## GeC₅(112̄0) slab (No. 156), 8.3 Å thin film
DFT-LDA results
remark: doubtful: it includes the strain energy of another functional's geometry
γ_surf: 1.38 J m⁻²

## ordered Ge₂Sn₀.₅Si₀.₅N₄ (No. 6)
PET-OMAD-S (machine-learned potential) results
formation enthalpy: -0.25 eV/atom

## LiBiO₃ (No. 167)
DFT (PBEsol) results
V/N: 11.9 Å^3/atom

## MoPI (P63mc), sheet, 1 layer
r²SCAN+rVV10 results
cleavage energy Ecl: 0.85 J m⁻²

## hexagonal BaTiO₃, point defect Ni_Ti (site 2 of 2), site fraction 1/6
r2SCAN meta-GGA results
remark: doubtful
calculated maximum bandgap in the neighbourhood of the Fermi energy: 1.216 eV
experiment: BaTiO3 (P4mm): band gap 3.3 eV (n-type)

## InGa3Te4 (P3m1), Zn substituting for In, 1 in 4
rev-vdW-DF2 results
near-Fermi-level density of states (DOS, window half-width ≈ 0.4 eV): 0.113 states/eV per atom

## TiSi(100) slab (No. 65), 7.3 Å thin film
DFT-LDA results
calculated band gap Eg: 0.00 eV
experiment: bulk TiSi (Pnma): band gap 0 eV (metallic, no gap)

## YInScAlO6 (R3), Sn substituting for Al, 1 in 4
r2SCAN meta-GGA results
substitution energy: 5.82 eV